Calculated properties

Crystal & Space group & Functional & Result \\
\hline
Br$_{2}$Cl$_{6}$K$_{3}$W & C2/m, no. 12 & r²SCAN+U+rVV10 & effective mass of electrons at an angle of 2° to the crystallographic c axis 8.2 m_0; b-axis electron effective mass 8.8 m_0; m$_e$* at 2° from the (100) plane normal 45 m_0 \\
Al2TeO6 & Pnnm & DFT-r2SCAN & m$_h$* (∥ c) 1.1 m_0; hole effective mass along a 2.2 m_0; hole effective mass along the b axis 3.7 m_0 \\
hcp YH$_3$ & P6$_3$cm & DFT-r2SCAN & bulk-to-shear modulus ratio 1.40; longitudinal sound velocity v$_L$ 6.30 km s⁻¹; transverse sound velocity 3.81 km s⁻¹; average sound velocity 4.21 km s⁻¹; Debye characteristic temperature 591 K; theoretical minimum κ$_L$ 1.7 W/(m·K) \\
orthorhombic NbVO$_4$ & Cmm2 & r²SCAN+U & conduction-band effective mass 1.00 m_0 \\